At the GFN1-xTB (tight binding) level, C7Si5 in No. 8 shows an average volume per atom of 10.3 Å³ per atom.
According to PET-MAD-S 1.6 (machine-learned potential), the yttrium lutetium oxide YLuO3 in No. 164 has an average volume per atom of 13.1 Å³ per atom.
At the PET-OMAD-S+D3(BJ) (machine-learned potential) level, the indium gallium telluride In3GaTe4 in No. 156 shows an average volume per atom of 31.4 Å³ per atom.
At the DFT-PBEsol level, Hg2SeTe in No. 156 shows an average volume per atom of 31.8 Å³ per atom.
According to Tersoff (force field), SiGe in No. 38 has an average volume per atom of 21.3 Å³ per atom.
According to PET-OMat-S (machine-learned potential), the scandium aluminum nitride Sc5AlN6 in No. 12 ((001)-plane biaxial strain: +2%) has an average volume per atom of 11.4 Å³ per atom.
At the PET-MAD-S 1.6 (machine-learned potential) level, the sodium copper indium sulfide NaCuInS3 in No. 44 shows an average volume per atom of 19.7 Å³ per atom.
At the SevenNet-0 (machine-learned potential) level, SnGeCO in No. 156 shows an average volume per atom of 16.0 Å³ per atom.